crystal  case  functional  remark  reacting H-O distance at the transition state (shorter of two) [Å]  reacting H-O distance at the transition state (longer of two) [Å]  reacting Hf-O distance at the transition state (shorter of two) [Å]  reacting Hf-O distance at the transition state (longer of two) [Å]
amorphous SiO2 with 4.1 OH per nm²  reaction O-H* + Hf(MeCp)2Me(OMe) → O-Hf(MeCp)2Me* + MeOH (Hf(MeCp)2Me(OMe) = methoxo(methyl)bis(methylcyclopentadienyl)hafnium) at a full inhibitor layer of (dimethylamino)trimethylsilane (bound by SiMe3(NMe2) + H* → SiC3H9* + C2H7N; 2.8 per nm²), less one molecule per cell,, 1.45 nm² cell  r²SCAN+rVV10  an unconfirmed saddle; one patch of a glass that a learned potential made; the slab has a lower form  1.12  1.28  2.13  2.63